[r2SCAN] Li18CaMg2Hf6Zr6N24 in C2/m: V/N = 10 Å3/atom